Computed values

* Ag₄CaBaS₄ (C2/m): r²SCAN+D3(BJ) (remark: doubtful: it includes the strain energy of another functional's geometry) formation energy referenced to the P-3m1 phases of CaAg₂S₂ and BaAg₂S₂ 24.04 meV/atom